Calculated properties

| Compound | Space group | Case | Theory | Theoretical smallest direct gap [eV] |
|---|---|---|---|---|
| In5AlAs2P4 | P1, no. 1 | +1% equibiaxial strain in (010), other strain components zero | r2SCAN | 0.999 |